First-principles data

compound  space group  functional  distance to the next valence band [eV]
Cs2HgSb4S8  P-1, triclinic  r2SCAN+rVV10  0.00
Ge3Te2Se  Pmmn, orthorhombic  r2SCAN+rVV10  0.11
Ac2HgF8  C2/m  r²SCAN  0.35
CuBr-IV  P4/nmm  r2SCAN+rVV10  0.00
C10H12ClN3O  P-1, triclinic  r2SCAN+rVV10  0.00
Rb3YBi2S6  C2/m, monoclinic  r2SCAN+rVV10  0.21
CsAgZn2Cl6  C2/c  r2SCAN+rVV10  0.00
SrCaTiO4  I4mm  r²SCAN  0.19
NbNiIn  F-43m  r²SCAN  0.00
CsMnO4  Pnma, orthorhombic  r²SCAN  0.00
C2H10BGa  P2_12_12_1, orthorhombic  r2SCAN+rVV10  0.00
B20 RuGe  P2_13, cubic  r²SCAN  0.14
NaYAs2O7  C2  r²SCAN  0.11
RbInAl2Br8  R-3, rhombohedral  r2SCAN+rVV10  0.76
LiNdOSe  P4/nmm  r²SCAN  0.00
C13H21ClO4  P-1, triclinic  r2SCAN+rVV10  0.00